Calculated properties

Q: What does HSE06 on r²SCAN geometries give for an O atom (bonded to 2 In and 1 Ga at 1.93 to 2.18 Å) in amorphous InGaZnO4 (defect-free, quenched sample 7) (remark: such values missed their lab check; a learned potential made the glass)?
A: The quadrupole coupling C_Q of ¹⁷O is 4.45 MHz.